DFT results

At the r2SCAN+rVV10 level, RaLaAgTe$_3$ (space group Cmcm) shows a volume of 35.2 Å³ per atom. At the r²SCAN level, Na$_3$Pa$_2$NpN$_6$ (space group C2/m) shows a volume of 15.3 Å³ per atom. According to r²SCAN, Y$_{12}$Co$_6$Bi (space group Im-3) has a volume of 24.5 Å³ per atom. At the r²SCAN level, SrCa$_4$Ir (space group Immm) shows a volume of 38.4 Å³ per atom. At the r²SCAN level, MgHfIrPd (space group F-43m) shows a volume of 16.5 Å³ per atom. At the r²SCAN level, ScTi$_5$Ru$_6$ (space group Immm) shows a volume of 14.7 Å³ per atom. According to r²SCAN, Zr$_2$PtGe (space group P2$_1$/m) has a volume of 19.4 Å³ per atom. At the r2SCAN+U level, Ra$_2$YV$_3$O$_8$ (space group Cmmm) shows a volume of 13.4 Å³ per atom. At the r²SCAN level, LaY4Mg (space group P4/mmm) shows a volume of 32.4 Å³ per atom. According to r²SCAN, Cs$_2$Pu$_3$RuO$_{12}$ (space group C2/m) has a volume of 17.6 Å³ per atom. At the r²SCAN level, NiZn$_2$In (space group Cmcm) shows a volume of 15.7 Å³ per atom. At the r2SCAN+rVV10 level, Li$_2$NpTe$_3$ (space group C2/m) shows a volume of 28.0 Å³ per atom. According to r²SCAN, Fe$_5$Ga$_2$B$_2$ (space group Cmce) has a volume of 10.8 Å³ per atom. At the r2SCAN+rVV10 level, Cs$_2$Ce$_2$MgSe$_6$ (space group C2/m) shows a volume of 34.2 Å³ per atom. According to r²SCAN, Co$_5$AuS$_8$ (space group F-43m) has a volume of 15.6 Å³ per atom. According to r²SCAN, Ni9SnSi2 (space group P4/mmm) has a volume of 11.1 Å³ per atom. According to r²SCAN, Sc$_2$Pd$_5$Pt (space group Pbam) has a volume of 15.7 Å³ per atom. At the r²SCAN level, ordered Cs$_{0.25}$K$_{0.75}$Au (space group R-3m) shows a volume of 32.7 Å³ per atom. According to r2SCAN+rVV10, C$_{21}$H$_{14}$ClNO (space group P-1) has a volume of 10.0 Å³ per atom. At the r2SCAN+U level, BiNiF$_5$ (space group C2/c) shows a volume of 15.2 Å³ per atom. According to r²SCAN, LaPtAuGa2 (space group P4/nmm) has a volume of 20.2 Å³ per atom. According to r2SCAN+rVV10, Cs2RbMgI5 (space group Immm) has a volume of 47.3 Å³ per atom. According to r²SCAN, CrRh$_5$Ga$_4$ (space group Pmmm) has a volume of 13.6 Å³ per atom. At the r2SCAN+rVV10 level, HfNTe (space group Pmmn) shows a volume of 23.4 Å³ per atom. At the r²SCAN level, Tb$_5$Ge$_3$B (space group P6$_3$/mcm) shows a volume of 23.0 Å³ per atom. According to r²SCAN, In$_5$Ga$_7$ (space group P1) has a volume of 22.1 Å³ per atom. According to r²SCAN, MgZrAl2 (space group P4/mmm) has a volume of 18.3 Å³ per atom. At the r²SCAN level, Ni$_2$MnGe (space group P4/mmm) shows a volume of 12.1 Å³ per atom. According to r2SCAN+rVV10, C$_{16}$H$_{16}$O$_2$S (space group P-1) has a volume of 9.2 Å³ per atom. According to r²SCAN, Ca8In (space group I4/mmm) has a volume of 38.2 Å³ per atom. At the r2SCAN+rVV10 level, AlAsBr$_6$ (space group C2/m) shows a volume of 32.0 Å³ per atom. At the r²SCAN level, Mn$_3$Pd$_{12}$Ga (space group P4/mmm) shows a volume of 14.8 Å³ per atom.